1. Sc2Ir2Al in Immm: r2SCAN DOS at E_F with SOC 0.39 per eV per atom, cohesive energy with SOC 5.90 eV per atom
2. Ca5Rh2Bi in I4/mcm: r2SCAN principal EFG component V_zz at the Rh site -2.99 ×10²¹ V/m², rhodium electric field gradient (EFG) asymmetry parameter 0.78, principal EFG component V_zz at the Bi site 3.26 ×10²¹ V/m², bismuth electric field gradient (EFG) asymmetry parameter 0.00, Bi quadrupolar coupling constant C_Q (absolute value) 33.3 MHz, highest nuclear quadrupole resonance frequency of bismuth 5.55 MHz
3. Ca3Co2O6 in C2/c: r²SCAN+U average partial charge on calcium by Bader partitioning 1.58 e, average partial charge on cobalt by Bader partitioning 1.51 e, average partial charge on oxygen by Bader partitioning -1.29 e
4. Ca4Bi2S in I4/mmm: r²SCAN+rVV10 bulk modulus B 41 GPa
5. Na2MnGeS4 in I-4: HSE06 calculated band gap E_g 3.25 eV
6. VFe4Pd in F-43m: r2SCAN magnetic polarization J 1.23 T, DOS spin polarization at E_F -51 %
7. CsNpSbO6 in Imma: r²SCAN shifted to the HSE06 gap refractive index for 589 nm light polarised parallel to the a-axis 2.07, refractive index along the b axis at 589 nm 2.09, refractive index along the c axis at 589 nm 2.06
8. Sc5Ru4Cu in P4/mmm, 99Ru Mössbauer spectrum: r2SCAN site-averaged isomer shift δ_IS (rel. to Ru metal) -0.11 mm/s
9. La3Ce2UN6 in C2/m: r2SCAN minimum uranium–nitrogen bond distance d_min 2.30 Å, minimum cerium–nitrogen bond distance d_min 2.52 Å, minimum lanthanum–nitrogen bond distance d_min 2.63 Å
10. NbNiPd2 in Pmmn: r2SCAN (ρλ)_max (worst transport axis) 22.9 ×10⁻¹⁶ Ω m²
11. SrAgZn in Pnma: r2SCAN width of the energy range where the principal components of Re ε differ in sign 0.00 eV, average imaginary part of the interband relative permittivity (800–2500 nm) 31
12. TiZn2In in P4/mmm: r2SCAN minimum titanium–zinc bond distance d_min 2.85 Å, minimum zinc–indium bond distance d_min 2.85 Å
13. CuGeSiP3 in Cm: r2SCAN C46 -13.7 GPa
14. Zr2TiAgO in P4/mmm: r2SCAN (ρλ)_max (worst transport axis) 23.8 ×10⁻¹⁶ Ω m²
15. Mg2ZrZn3 in P4/mmm: r2SCAN calculated band gap E_g 0.00 eV
16. KBe4P3 in P4/mmm: r²SCAN shifted to the HSE06 gap calculated absorption onset relative to the band gap 0.33 eV, direct-transition absorption onset at α = 10 × 10⁴ cm⁻¹ 4.03 eV, α_direct at λ = 589 nm 3.1 per μm, limiting efficiency of a 0.5-micrometre-thick solar cell based on the direct absorption spectrum 21.2 %